1. strontium peroxide in Cmcm, ε_[001] = +0.75%, uniaxial: DFT-PBEsol static dielectric constant 7.1